Ni2PtF8(001) surface (C2/m, no. 12) (8.3 Å film) was studied in HSE06 hybrid DFT (remark: not the ground state), where its net moment equals 0.36 μB/atom.

AgCo4MnTe8 (F-43m, no. 216) was studied in sX-LDA, where its net moment equals 0.36 μB/atom.

A (100) surface slab of Fe10Si (about 10 Å thick, with Co for the outermost Fe) was studied in r2SCAN meta-GGA, where its net moment equals 2.28 μB/atom.

ZnVO3(001) surface (P-1, no. 2) (19.9 Å film) was studied in MS1, where its net moment equals 0.20 μB/atom.

The (001) surface of LaCrS3 (Pnma) (6.5 Å film) was studied in HISS, where its net moment equals 0.60 μB/atom.

Within MS1, Ca3FeN3(001) surface (Cmcm, no. 63) (12.4 Å film) is found to have a net moment of 0.43 μB/atom.

NiNbGe2 (P4/nmm) was studied in HSE12s, where its net moment equals 0.25 μB/atom.

The (010) surface of FeNb2O6 (C2/m) (5.6 Å film) was studied in HSE06 hybrid DFT, where its net moment equals 0.44 μB/atom.

Within r²SCAN+SOC, Li2UN2(11-20) surface (P-3m1, no. 164) (5.2 Å film) is found to have a net moment of 0.12 μB/atom.

The (10-10) surface of UPt3 (P63/mmc) (9.8 Å film) was studied in HISS, where its net moment equals 0.56 μB/atom.

The (100) surface of IrRhCo2 (I-4m2) (7.2 Å film) was studied in HSEsol, where its net moment equals 1.56 μB/atom.

Within r²SCAN+rVV10, MgCoO3(0001) surface (R-3, no. 148) (4.5 Å film) is found to have a net moment of 0.20 μB/atom.

Ba4CrCuF12 (C2/m) was studied in PBEsol+U, where its net moment equals 0.17 μB/atom.

Fe5Ga (C2/m, no. 12) was studied in DFT-LDA, where its net moment equals 1.87 μB/atom.

Within r2SCAN meta-GGA, a (110) surface slab of Co2Pt (about 7 Å thick ({100} on the underlying cubic axes), with Rh for the outermost Co) is found to have a net moment of 1.08 μB/atom.

TaCo2Al(110) surface (Fm-3m, no. 225) (8.3 Å film) was studied in r2SCAN meta-GGA, where its net moment equals 0.35 μB/atom.